First-principles data

GeSe2 [I4/mcm], on the lattice of PbSe2; hybrid DFT (HSE06) (remark: without LO-TO splitting); highest Γ-point phonon frequency: 254 1/cm
cubic In3AlN4 [P-43m]; DFT-LDA (remark: doubtful: it includes the strain energy of another functional's geometry); heat of formation: -0.55 eV/atom
tetragonal Pt2Co4AlGa5 [I4/mmm]; optPBE-vdW; density of states N(E) averaged over approximately E_F ± 0.4 eV: 0.442 states/eV per atom
CaAlGa3O7 [P1]; SevenNet-0 (machine-learned potential); G_H: 36.51 GPa; aggregate Young's modulus Y (VRH): 97.82 GPa; highest zone-center phonon frequency of the computed cell: 821.9 1/cm; enthalpy of mixing ΔH_mix from the C2/c end members CaGa4O7 and CaAl4O7: 0.039 meV/atom; Voigt-Reuss-Hill Poisson ratio ν_VRH: 0.340; aggregate compressional wave velocity V_P: 6.194 km/s
tetragonal MoRu2Si [P4/mmm]; AM05; calculated bandgap: 0.00 eV
V2W [I4/mmm]; hybrid DFT (HSE06); heat of formation: -0.05 eV/atom
NbMoCu6 [P4/mmm], on the lattice of NbMoAl6; PBEsol+SOC; calculated bandgap: 0.00 eV
ZnSiP2 [P-4m2]; B3LYP; highest zone-center phonon frequency of the computed cell: 503.4 1/cm
trigonal Ce2N2Se [P-3m1], (0001)-plane biaxial strain: -2%; DFT (PBEsol); volume: 17.6 Å3/atom
monoclinic Ag2Ga2S3Te [C2], (001)-plane biaxial strain: +3%; hybrid DFT (HSE06); calculated bandgap: 1.72 eV
trigonal RbKSeS [P3m1]; DFT (r2SCAN); frequency of the lowest Γ-point optical mode (negative values denote imaginary frequencies): 79.32 1/cm; mean κ_lat (T = 300 K): 1.050 W m⁻¹ K⁻¹; basal-plane (⊥ c) lattice thermal conductivity at T = 300 K: 1.157 W m⁻¹ K⁻¹; c-axis component of the lattice thermal conductivity tensor at 300 K: 0.836 W m⁻¹ K⁻¹; directionally averaged lattice thermal conductivity at 300 K without isotope scattering: 1.054 W m⁻¹ K⁻¹
rock-salt CdS [Fm-3m], +1% biaxial strain in the (111) plane; DFT (PBEsol); strain-induced change in total energy: 1.573 meV/atom; mean in-plane stress σ_∥ (positive = tensile): 1.293 GPa
rhombohedral BAl3Sb4 [R3m]; DFT (r2SCAN) (remark: without LO-TO splitting); highest Γ-point phonon frequency: 542 1/cm
BaSrCa2Ni4Si4 [I4mm]; DFT (PBEsol); density of states N(E) averaged over approximately E_F ± 0.4 eV: 0.707 states/eV per atom; highest zone-center phonon frequency of the computed cell: 353.2 1/cm; enthalpy of mixing ΔH_mix from the P4mm end members BaCaNi2Si2 and SrCaNi2Si2: 2.136 meV/atom
La2Pt2Mg [C2/m]; r2SCAN+SOC; volume: 23.9 Å3/atom
triclinic AgTeO [P1], (001)-plane biaxial strain: -1%; hybrid DFT (HSE06); calculated smallest valence-to-conduction band gap at the same k-point: 1.947 eV